{"compound": "MgGeN2", "space_group": "I-42d", "method": "DFT-r2SCAN", "electron Fröhlich parameter αe": 0.592, "electron polaron binding energy [meV]": 56, "polaron mass for electrons [m_0]": 0.28, "Fröhlich electron-phonon coupling parameter for holes": 1.31, "h⁺ polaron binding energy [meV]": 126, "mean LO phonon frequency ωLO [meV]": 94}
{"compound": "LiAsSe2", "space_group": "Cc", "method": "DFT-r2SCAN", "remark": "signs depend on the cell's orientation", "d33 coefficient for second-harmonic generation [pm/V]": 270, "d13 coefficient for second-harmonic generation [pm/V]": -136, "d31 coefficient for second-harmonic generation [pm/V]": 102, "d32 coefficient for second-harmonic generation [pm/V]": -31.3, "d11 coefficient for second-harmonic generation [pm/V]": 13.6, "d12 coefficient for second-harmonic generation [pm/V]": -6.52}
{"compound": "In2Ag2SiS6", "space_group": "Cc", "system": "at a temperature of 300 K", "method": "DFT-r2SCAN", "third-order force as a percentage of the second-order force for classical thermal displacements": 20, "percentage contribution of four-phonon processes to the scattering of heat-carrying phonons": 23, "Wigner coherence term as a percentage of total κL": 22}
{"compound": "Zn2MnPd2O8", "space_group": "C2/m", "method": "DFT-r2SCAN", "vibrational contribution to the free energy at 50 K [meV per atom]": 71, "vibrational contribution to the free energy at 100 K [meV per atom]": 70, "vibrational contribution to the free energy at 200 K [meV per atom]": 62, "vibrational contribution to the free energy at 298 K [meV per atom]": 48, "vibrational contribution to the free energy at 600 K [meV per atom]": -31, "vibrational contribution to the free energy at 1000 K [meV per atom]": -191}